Simulation summary

crystal	space group	theory	result
Sr3Hg11Te2	R-3m	r2SCAN+rVV10	energy of formation -0.61 eV/atom
zinc silicate	I-42d	HSE06 hybrid DFT	net moment 0.00 μB/atom
GaPtGe	F-43m	DFT (PBE)	volume 18.4 Å³/atom
Ta3Te4	P63/m	r2SCAN+rVV10	energy of formation -0.35 eV/atom
AgZn2GaSe4	I-42m	r2SCAN meta-GGA	density 5.45 g/cm³; energy above competing phases 9 meV/atom; cohesive energy 3.03 eV/atom
CuCs2HCl6	C2/m	r2SCAN+rVV10	volume 26.9 Å³/atom
AlSiAs	Pnma	HSE06+D3	energy of formation -0.24 eV/atom
hafnium(IV) nitride	R-3m	r2SCAN+rVV10	net moment 0.00 μB/atom
In4Ti8BN3	P-3m1	r2SCAN+rVV10	highest plasma frequency of any direction 3.00 eV; difference between the highest and the lowest plasma frequency 0.89 eV
HgKr3	P63/mmc	r2SCAN+rVV10	volume 42.3 Å³/atom
Bi4La3Ba	Pm-3m	r2SCAN meta-GGA	density 7.45 g/cm³; energy above competing phases 99 meV/atom; cohesive energy 4.03 eV/atom; states at Fermi level 0.51 per eV per atom
SnMo3Nb3Si	R3	r2SCAN+rVV10	net moment 0.00 μB/atom